Calculated properties

r2SCAN run on a-InGaZnO4 at a low density of 5.53 g/cm³, O atom (neighbours Ga at 1.83 Å (which has 4 O), Zn at 1.98 Å (4 O), Zn at 1.99 Å (4 O), In at 2.35 Å (6 O); 3.59 Å from the defect) at an O vacancy holding one H (charge 0; as H on metal; the missing O was bonded to 1 Ga and 2 Zn; nearest metals Zn at 1.6 Å, Zn at 1.8 Å, Ga at 2.2 Å, Zn at 3.3 Å and Ga at 3.3 Å) (remark: a learned potential made the glass; this form is never the stable one in HSE06) finished: s-projected atomic spin population (PAW sphere) = 0.005 electrons, p spin population ρp inside the atom's PAW sphere = 0.039 electrons